Simulation summary

orthorhombic CaRhAs [Pnma] / DFT-r2SCAN / volume: 18.7 Å³/atom
rhombohedral NaCaAlTeO6 [R3], (02-21) facet / DFT-r2SCAN (remark: may be polar) / γ_surf: 1.48 J/m²
hexagonal yttrium scandate (YScO3) [P63cm] / DFT-r2SCAN / depth of the in-gap state of the self-trapped hole: 1.51 eV / self-trapping energy E_ST of a hole: 0.39 eV
Rh2(TeO3)3 [Pnma] / DFT-HSE06 / calculated energy gap: 2.21 eV
triclinic Gd8Si4O19 [P1] / DFT-r2SCAN / shear modulus of elasticity: 56 GPa / E: 145 GPa
monoclinic SrLaZnTaO6 [P21] / DFT-HSE06 / calculated smallest valence-to-conduction band separation at the same k-point: 5.66 eV
BaSr4O5 [P63/mmc] / r2SCAN+rVV10 / heat of formation: -2.99 eV atom⁻¹
Hf2SnO5 [Pca21] / DFT-r2SCAN / B_0: 81 GPa
tetragonal KZr2OTe2 [P4/mmm] / r2SCAN+rVV10 / volume: 26.2 Å³/atom
cubic tribarium tungstate (Ba3WO6) [Fm-3m] / DFT-HSE06 / calculated smallest valence-to-conduction band separation at the same k-point: 4.15 eV
TiTaC [I41md] / DFT-r2SCAN / mass density: 9.69 g/cm3 / energy relative to the most stable decomposition products: 113 meV/atom / cohesive energy (E_coh): 7.37 eV atom⁻¹ / density of states at the Fermi energy: 0.41 per eV per atom
Dy2ScSi2 [P4/mbm] / DFT-r2SCAN / mass density: 6.41 g/cm3 / energy relative to the most stable decomposition products: -14 meV/atom / density of states at the Fermi energy: 0.52 per eV per atom
trigonal Ge40Sb7 [P31m] / r2SCAN+rVV10 / magnetic moment per atom: 0.00 μB/atom
SrO [P-3m1], (11-218) surface / DFT-r2SCAN / CH4 adsorption energy ΔE_ads in the molecular state from r2SCAN: -0.20 eV
BaLa9Al2N8 [P4mm] / DFT-PBEsol / γ (most stable face and termination): 0.60 J/m² / Φ (lowest-energy face, lowest-energy termination): 2.18 eV
rhombohedral thallium(III) chloride (TlCl3) [R-3c] / DFT-HSE06 / calculated smallest valence-to-conduction band separation at the same k-point: 1.98 eV / calculated band gap including spin-orbit coupling: 1.97 eV
Ru8Te13S3 [R3] / DFT-HSE06 / calculated smallest valence-to-conduction band separation at the same k-point: 1.12 eV / calculated band gap including spin-orbit coupling: 0.81 eV
Hg2TlI [Cmcm] / r2SCAN+rVV10 / heat of formation: -0.33 eV atom⁻¹
tetragonal Ta3Ru4Cd2 [I4/mmm] / DFT-r2SCAN / volume: 16.5 Å³/atom
rhombohedral Tc3Co [R-3m], (10-11) facet / DFT-r2SCAN / workfunction: 4.59 eV
orthorhombic RbV16S4 [Cmmm] / DFT-r2SCAN / mass density: 5.19 g/cm3 / energy relative to the most stable decomposition products: 53 meV/atom / cohesive energy (E_coh): 4.63 eV atom⁻¹ / density of states at the Fermi energy: 0.84 per eV per atom
monoclinic Ti9O17 [C2/m] / DFT-r2SCAN / mass density: 4.00 g/cm3 / energy relative to the most stable decomposition products: 25 meV/atom / cohesive energy (E_coh): 6.75 eV atom⁻¹ / density of states at the Fermi energy: 0.20 per eV per atom
monoclinic lanthanum oxyorthosilicate (La2SiO5) [P21/c] / DFT-r2SCAN / elongation of the Wulff shape: 1.1 / Wulff shape flatness: 1.16 / Wulff area ratio A_{hkl}/A_total for the dominant form: 28 % / weighted surface energy of the Wulff shape: 0.88 J/m² / E_form (5 nm NP): -3.491 eV atom⁻¹ / equilibrium crystal shape (ECS) sphericity Ψ: 0.86
hexagonal WRu7 [P-6m2] / DFT-r2SCAN / elongation of the Wulff shape: 1 / Wulff shape flatness: 1.03 / Wulff area ratio A_{hkl}/A_total for the dominant form: 34 % / weighted surface energy of the Wulff shape: 3.09 J/m² / E_form (5 nm NP): 0.295 eV atom⁻¹ / equilibrium crystal shape (ECS) sphericity Ψ: 0.95